{"formula": "Sc3Pd2Al4", "sg": "P-6", "xc": "DFT-r2SCAN", "atomic volume [Å3/atom]": 17.8}
{"formula": "orthorhombic Ca2PtAu", "sg": "Amm2", "case": "+2.4% uniaxial strain along [100]", "xc": "DFT-r2SCAN", "wavenumber of the lowest-lying optical phonon at the Brillouin zone centre (negative if imaginary) [cm^-1]": 67.04}
{"formula": "scheelite GdNbO4", "xc": "DFT-PBEsol", "cell parameter a [Å]": 5.220, "cell parameter along the c axis [Å]": 11.02, "mass density [g cm⁻³]": 6.947, "average nearest-neighbor distance [Å]": 1.954}
{"formula": "monoclinic MgHg2S3", "sg": "Cc", "case": "-2.4% uniaxial strain along [010]", "xc": "DFT-HSE06", "atomic volume [Å3/atom]": 24.6}
{"formula": "LaAgGa2Al", "sg": "I-4m2", "xc": "PBEsol+D3", "calculated band gap [eV]": 0.00}
{"formula": "BrI", "sg": "Cmcm", "case": "-2% biaxial strain in the (001) plane", "xc": "rev-vdW-DF2", "remark": "doubtful: it relaxed to a cell whose proportions differ from the given one's by over 8%", "atomic volume [Å3/atom]": 35.1}
{"formula": "tetragonal Co7Ga", "sg": "I4/mmm", "xc": "MACE-MPA-0 (machine-learned potential)", "wavenumber of the lowest-lying optical phonon at the Brillouin zone centre (negative if imaginary) [cm^-1]": 125.6}
{"formula": "trigonal Ni7PtSn8", "sg": "P-3m1", "xc": "SevenNet-0 (machine-learned potential)", "incompressibility [GPa]": 107}
{"formula": "triclinic C12H12N2Te2", "sg": "P-1", "case": "-1.5% uniaxial strain along [001]", "xc": "r2SCAN+D3(BJ)", "cell parameter a [Å]": 6.695, "b-axis lattice constant [Å]": 7.487, "cell parameter along the c axis [Å]": 7.575, "mass density [g cm⁻³]": 2.321, "average nearest-neighbor distance [Å]": 1.218, "shortest N nearest-neighbour distance [Å]": 1.334}
{"formula": "α-Y2Si2O7", "sg": "P-1", "xc": "DFT-HSE06", "calculated band gap [eV]": 6.54}
{"formula": "rhombohedral Pb2MgSnS4", "sg": "R-3m", "xc": "DFT (LDA)", "ΔHf [eV atom⁻¹]": -0.77}
{"formula": "orthorhombic BaNiO2", "sg": "Cmcm", "case": "+1.6% biaxial strain in the (100) plane", "xc": "AK13", "calculated minimum direct energy gap [eV]": 1.033}